{"compound": "CHC(ads) layer on ScSi(010) (Sc/Si-term., c < a < b)", "system": "slab area 1.16 × 10⁻¹⁴ cm² per cell", "method": "rev-vdW-DF2", "remark": "not checked against measurements; the surface itself rearranges; at best metastable in rev-vdW-DF2; lies above a mixture of thinner and denser layers in rev-vdW-DF2", "average formation energy per adsorbate with respect to CH₄ and H₂ gases, 8.6 adsorbates/nm² [eV]": 3.59}